{"formula": "ThPd2Si2", "sg": "I4/mmm", "xc": "PBEsol with spin–orbit coupling", "Tc assuming an effective Coulomb repulsion μ* of 0.10 [K]": 0.39, "Tc assuming an effective Coulomb repulsion μ* of 0.16 [K]": 0.00}
{"formula": "Ba3Nb2O7", "sg": "I4/mmm", "xc": "DFT (r2SCAN)", "Tc assuming an effective Coulomb repulsion μ* of 0.10 [K]": 0.00, "Tc assuming an effective Coulomb repulsion μ* of 0.16 [K]": 0.00}
{"formula": "Ti2AlC", "sg": "R3m", "xc": "DFT (r2SCAN)", "Tc assuming an effective Coulomb repulsion μ* of 0.10 [K]": 0.00, "Tc assuming an effective Coulomb repulsion μ* of 0.16 [K]": 0.00}
{"formula": "Ta3W", "sg": "Immm", "xc": "PBEsol with spin–orbit coupling", "Tc assuming an effective Coulomb repulsion μ* of 0.10 [K]": 2.2, "Tc assuming an effective Coulomb repulsion μ* of 0.16 [K]": 0.71}
{"formula": "Hf4BN3", "sg": "Pm-3m", "xc": "DFT (r2SCAN)", "Tc assuming an effective Coulomb repulsion μ* of 0.10 [K]": 6.0, "Tc assuming an effective Coulomb repulsion μ* of 0.16 [K]": 2.5}
{"formula": "Zr3AlO", "sg": "Cmcm", "xc": "DFT (r2SCAN)", "Tc assuming an effective Coulomb repulsion μ* of 0.10 [K]": 1.0, "Tc assuming an effective Coulomb repulsion μ* of 0.16 [K]": 0.16}
{"formula": "LaAu3In4", "sg": "P4/mmm", "xc": "DFT (r2SCAN)", "Tc assuming an effective Coulomb repulsion μ* of 0.10 [K]": 1.4, "Tc assuming an effective Coulomb repulsion μ* of 0.16 [K]": 0.53}
{"formula": "ScNiGa2", "sg": "Cmcm", "xc": "DFT (r2SCAN)", "Tc assuming an effective Coulomb repulsion μ* of 0.10 [K]": 0.00, "Tc assuming an effective Coulomb repulsion μ* of 0.16 [K]": 0.00}
{"formula": "HfGeSe", "sg": "P4/nmm", "xc": "DFT (r2SCAN)", "Tc assuming an effective Coulomb repulsion μ* of 0.10 [K]": 0.00, "Tc assuming an effective Coulomb repulsion μ* of 0.16 [K]": 0.00}
{"formula": "TiTaC2", "sg": "R-3m", "xc": "PBEsol with spin–orbit coupling", "Tc assuming an effective Coulomb repulsion μ* of 0.10 [K]": 3.8, "Tc assuming an effective Coulomb repulsion μ* of 0.16 [K]": 1.0}
{"formula": "Nb2CP", "sg": "P63/mmc", "xc": "DFT (r2SCAN)", "Tc assuming an effective Coulomb repulsion μ* of 0.10 [K]": 2.6, "Tc assuming an effective Coulomb repulsion μ* of 0.16 [K]": 0.61}
{"formula": "Sc2Ir5P2", "sg": "P4/mmm", "xc": "DFT (r2SCAN)", "Tc assuming an effective Coulomb repulsion μ* of 0.10 [K]": 0.00, "Tc assuming an effective Coulomb repulsion μ* of 0.16 [K]": 0.00}